1. BiMgO3 (R3, No. 146): DFT-HSE06 calculated minimum direct energy gap 2.63 eV, calculated band gap including spin-orbit coupling 1.98 eV